Simulation summary

compound	symmetry	case	method	remark	formation enthalpy [eV/atom]
monoclinic HfSeTe	Pm	sheet, 1-layer slab	DFT-LDA	doubtful: it includes the strain energy of another functional's geometry	-1.00